First-principles data

| crystal | symmetry | functional | result | measured |
|---|---|---|---|---|
| sodium ferrate(VI) (Na2FeO4) | Cmcm, no. 63 | r2SCAN+U+rVV10 | crystal density 3.00 g/cm³; energy above the convex hull of competing phases 143 meV atom⁻¹ | - |
| Li4Ba3Si2N6 | C2/m, no. 12 | r2SCAN | crystal density 4.78 g/cm³; energy above the convex hull of competing phases 19 meV atom⁻¹; atomisation energy per atom 4.33 eV per atom | - |
| BaRh2Sb2 | C2/c, no. 15 | r2SCAN+rVV10 | crystal density 7.92 g/cm³; energy above the convex hull of competing phases -45 meV atom⁻¹; atomisation energy per atom 4.70 eV per atom; electronic density of states at the Fermi level N(EF) 0.35 per eV per atom | - |
| CeThO4 | P-3m1 | r2SCAN | crystal density 8.59 g/cm³; energy above the convex hull of competing phases 70 meV atom⁻¹; atomisation energy per atom 7.43 eV per atom | - |
| full-Heusler Ru2TiGe | - | r2SCAN | crystal density 9.73 g/cm³; energy above the convex hull of competing phases -208 meV atom⁻¹; atomisation energy per atom 6.05 eV per atom | - |
| Ag3VSe4 | P-43m, no. 215 | r2SCAN+rVV10 | crystal density 5.09 g/cm³; energy above the convex hull of competing phases 66 meV atom⁻¹; atomisation energy per atom 3.49 eV per atom | - |
| CuTa12Mo11O48 | C2, no. 5 | PBE0 | crystal density 7.96 g/cm³; energy above the convex hull of competing phases 55 meV atom⁻¹ | - |
| Ta15C13 | R-3m, no. 166 | r2SCAN | crystal density 14.56 g/cm³; energy above the convex hull of competing phases 14 meV atom⁻¹; atomisation energy per atom 8.49 eV per atom; electronic density of states at the Fermi level N(EF) 0.29 per eV per atom | - |
| K2Sr8Te9 | R-3m, no. 166 | vdW-DF-cx | crystal density 4.55 g/cm³; energy above the convex hull of competing phases 41 meV atom⁻¹ | - |
| palladium diphosphide (PdP2) | C2/c, no. 15 | r2SCAN | crystal density 5.52 g/cm³; atomisation energy per atom 4.12 eV per atom | density 5.631 g/cm³ (NiP2 type, calculated from the unit cell) |
| PbPrO | P4/nmm | r2SCAN | crystal density 8.53 g/cm³; energy above the convex hull of competing phases -40 meV atom⁻¹; electronic density of states at the Fermi level N(EF) 0.22 per eV per atom | - |
| Sr2PI | R-3m, no. 166 | r2SCAN | crystal density 3.97 g/cm³; energy above the convex hull of competing phases -78 meV atom⁻¹; atomisation energy per atom 3.74 eV per atom | - |
| Ba4Nb3F23 | Cc, no. 9 | r2SCAN | crystal density 4.71 g/cm³; energy above the convex hull of competing phases 19 meV atom⁻¹; atomisation energy per atom 5.37 eV per atom | - |
| Mn2CoNiGe2 | P2_1/m, no. 11 | r2SCAN | crystal density 7.76 g/cm³; energy above the convex hull of competing phases 20 meV atom⁻¹; atomisation energy per atom 4.20 eV per atom; electronic density of states at the Fermi level N(EF) 0.36 per eV per atom | - |
| BaSrO2 | R-3m | r2SCAN | crystal density 5.57 g/cm³; energy above the convex hull of competing phases 23 meV atom⁻¹; atomisation energy per atom 5.22 eV per atom | - |
| antifluorite Rh2As | - | r2SCAN | crystal density 10.11 g/cm³; energy above the convex hull of competing phases -120 meV atom⁻¹; atomisation energy per atom 5.10 eV per atom; electronic density of states at the Fermi level N(EF) 0.34 per eV per atom | - |
| Be4ON2 | R3m | r2SCAN+rVV10 | crystal density 2.78 g/cm³; energy above the convex hull of competing phases 49 meV atom⁻¹; atomisation energy per atom 5.71 eV per atom | - |
| HfV3WOs | R3m, no. 160 | r2SCAN | crystal density 12.86 g/cm³; energy above the convex hull of competing phases 82 meV atom⁻¹; atomisation energy per atom 6.34 eV per atom; electronic density of states at the Fermi level N(EF) 0.64 per eV per atom | - |
| Li2MgNi | P4mm, no. 99 | r2SCAN | crystal density 2.52 g/cm³; atomisation energy per atom 2.35 eV per atom; electronic density of states at the Fermi level N(EF) 0.373 per eV per atom | - |
| GaHf6N3 | P2_1/m, no. 11 | r2SCAN | crystal density 12.85 g/cm³; energy above the convex hull of competing phases 104 meV atom⁻¹; atomisation energy per atom 6.80 eV per atom; electronic density of states at the Fermi level N(EF) 0.44 per eV per atom | - |
| LiPt5Cu3 | P-3m1 | r2SCAN | crystal density 15.70 g/cm³; energy above the convex hull of competing phases 34 meV atom⁻¹; atomisation energy per atom 4.90 eV per atom; electronic density of states at the Fermi level N(EF) 0.49 per eV per atom | - |
| Cs2Sc3MgIr8Al2Ge2 | I4/mmm, no. 139 | r2SCAN+rVV10 | crystal density 10.48 g/cm³; atomisation energy per atom 5.80 eV per atom; electronic density of states at the Fermi level N(EF) 0.349 per eV per atom | - |
| Ta4GaSn2C2 | P-6m2, no. 187 | r2SCAN | crystal density 11.35 g/cm³; energy above the convex hull of competing phases 113 meV atom⁻¹; atomisation energy per atom 6.64 eV per atom; electronic density of states at the Fermi level N(EF) 0.39 per eV per atom | - |
| FeCo4Ni5 | Cmmm, no. 65 | r2SCAN | crystal density 9.02 g/cm³; energy above the convex hull of competing phases 22 meV atom⁻¹; atomisation energy per atom 4.73 eV per atom; electronic density of states at the Fermi level N(EF) 0.76 per eV per atom | - |